DFT results

MACE-MPA-0 (machine-learned potential) gives InAlBAs3 [P3m1] a bulk elastic modulus of 69 GPa.

Experiment gives AlN (wurtzite, P63mc) a bulk modulus of 210 GPa (300 K, adiabatic, derived from single-crystal stiffnesses). DFT (PBEsol) gives zinc blende aluminum nitride a bulk elastic modulus of 202 GPa.

MACE-MPA-0 (machine-learned potential) gives In2AlGaO6 [R3] a bulk elastic modulus of 180 GPa.

DFT (PBE) predicts that Mg4Sn3SiN8 [R3m] has a bulk elastic modulus of 120 GPa.

SevenNet-l3i5 (machine-learned potential) predicts that In2Ga2AlAs3P2 [Cm] has a bulk elastic modulus of 59 GPa.

PET-MAD-S 1.6 (machine-learned potential) gives Au4Pb2AsP2Sb [Cm] a bulk elastic modulus of 61 GPa.

DFT (PBE) predicts that SnSi2GeO8 [Pm] has a bulk elastic modulus of 224 GPa.

DFT (PBEsol) gives Cd6Se5S [P31m] a bulk elastic modulus of 53 GPa.

EAM (force field) gives Fe3Co [Immm] a bulk elastic modulus of 181 GPa.

DFT (PBEsol) gives TaNbC2 [P4/mmm] a bulk elastic modulus of 336 GPa.

PET-MAD-S 1.6 (machine-learned potential) gives Pb2CGe [R3m] a bulk elastic modulus of 54 GPa.

DFT (LDA) gives Sn4S6TeSe [R3m] a bulk elastic modulus of 44 GPa.

DFT (r2SCAN) gives YSc3Cu4 [Im-3m] a bulk elastic modulus of 89 GPa.

DFT (PBEsol) predicts that WMoN2 [P3m1] has a bulk elastic modulus of 302 GPa.

MACE-MPA-0 (machine-learned potential) predicts that TiGeSi2O8 [C2] has a bulk elastic modulus of 18 GPa.

PET-MAD-S 1.6 (machine-learned potential) gives TiHf2NbC4 [C2/m] a bulk elastic modulus of 242 GPa.

Stillinger-Weber (force field) gives Cd2Hg3Se2Te3 [Cm] a bulk elastic modulus of 46 GPa.

SevenNet-l3i5 (machine-learned potential) gives Na3LiNb4O12 [R3] a bulk elastic modulus of 88 GPa.

PET-OMAD-S (machine-learned potential) gives Mg3CdHgSSe4 [Pm] a bulk elastic modulus of 49 GPa.

SevenNet-0 (machine-learned potential) gives TiNbGe2Si2 [C2] a bulk elastic modulus of 139 GPa.

MACE-MPA-0 (machine-learned potential) predicts that Mg3Ag [Immm] has a bulk elastic modulus of 44 GPa.

PET-OMAD-S (machine-learned potential) predicts that Zn2SnSiN4 [Pc] has a bulk elastic modulus of 166 GPa.

PET-MAD-S 1.6 (machine-learned potential) gives W2MoSi6 [C2/m] a bulk elastic modulus of 200 GPa.

PET-MAD-S 1.6 (machine-learned potential) predicts that Sr3Sc2S6 [I4/mmm] has a bulk elastic modulus of 53 GPa.

MACE-MPA-0 (machine-learned potential) gives Ba2SnPbZr4O12 [Amm2] a bulk elastic modulus of 129 GPa.

DFT (LDA) gives Sc4As3P [Pm-3m] a bulk elastic modulus of 101 GPa.

optB88-vdW gives ZrSnSe4 [P2/m] a bulk elastic modulus of 32 GPa.

PET-MAD-S 1.6 (machine-learned potential) predicts that MgZn3Se4 [P-43m] has a bulk elastic modulus of 57 GPa.

rVV10 gives MoSeTe [P63mc] a bulk elastic modulus of 45 GPa.

SevenNet-l3i5 (machine-learned potential) predicts that Sr4Li4AlSn3 [P3m1] has a bulk elastic modulus of 26 GPa.

In experiments on ScAlO3 (orthorhombic perovskite, Pnma), the bulk modulus is 232 GPa (298 K). DFT (PBEsol) predicts that scandium aluminate [R3c] has a bulk elastic modulus of 191 GPa.

MACE-MPA-0 (machine-learned potential) gives Ga5AsSb4 [I-4] a bulk elastic modulus of 49 GPa.